Al2GeSe (Pna2_1) was studied in DFT-HSE06, where its net moment equals 0.00 μB/atom.
Within DFT-r2SCAN, MgCr3Se4 (I4/mmm) (remark: the magnetic order is undecided) is found to have a net moment of 0.52 μB/atom.
Within DFT-HSE06, Bi2ThO4Te (P4/mmm) is found to have a net moment of 0.00 μB/atom.
Within DFT-r2SCAN, Ti3TaAl8 intermetallic (Imm2) is found to have a net moment of 0.00 μB/atom.
Within DFT-r2SCAN, aluminum molybdenum oxide (Al2Mo3O12) (R-3c) is found to have a net moment of 0.00 μB/atom.
Within DFT-PBEsol, CsTaW3O12 (P213) is found to have a net moment of 0.00 μB/atom.
Within DFT-r2SCAN, Co3Ir intermetallic (P6_3/mmc) is found to have a net moment of 1.62 μB/atom.
Al35P36H3 (P3m1) was studied in DFT-r2SCAN, where its net moment equals 0.00 μB/atom.
rubidium scandium hafnium nitride (RbSc2Hf5N8) (R-3m) was studied in DFT (LDA), where its net moment equals 0.00 μB/atom.
Within DFT-r2SCAN, Zr3Co4Si4 (Immm) is found to have a net moment of 0.00 μB/atom.
Within r2SCAN+U+rVV10, sodium copper oxide (NaCuO2) (Pmmn) is found to have a net moment of 0.00 μB/atom.
Within r2SCAN+rVV10, roquesite (CuInS2) is found to have a net moment of 0.00 μB/atom.
Within DFT-r2SCAN, Hf4Ta4GeSi8As3SeS3 (Cm) is found to have a net moment of 0.00 μB/atom.
Within r2SCAN+rVV10, copper indium selenide (CuInSe2) (P3m1) is found to have a net moment of 0.00 μB/atom.
NbCuAlSi (Pmmm) was studied in DFT-r2SCAN, where its net moment equals 0.00 μB/atom.
Within r2SCAN+rVV10, SrAs2Te (Cmcm) is found to have a net moment of 0.00 μB/atom.
Within DFT-r2SCAN, Ba4Tb8Rh12Ir11 (P2/m) (remark: 4f moments left out) is found to have a net moment of 0.00 μB/atom.
VFePt2 intermetallic (Pmmn) was studied in DFT-r2SCAN, where its net moment equals 0.40 μB/atom.
Be3SiPS2Br3 (I2_12_12_1) was studied in r2SCAN+rVV10, where its net moment equals 0.00 μB/atom.
barium strontium copper antimonide (Ba3Sr3CuSb2) (P-62m) was studied in revTPSS, where its net moment equals 0.00 μB/atom.
thorium boride (ThB2) (P6/mmm) was studied in DFT-r2SCAN, where its net moment equals 0.00 μB/atom.
Ti7Rh10Ga3 intermetallic (C2/m) was studied in DFT-r2SCAN, where its net moment equals 0.00 μB/atom.
NaSr2Y2Os6Si6 (I4/mmm) was studied in DFT-r2SCAN, where its net moment equals 0.00 μB/atom.
Within r2SCAN+rVV10, Li3GaAl2As2Te2Br2 (P-4m2) is found to have a net moment of 0.00 μB/atom.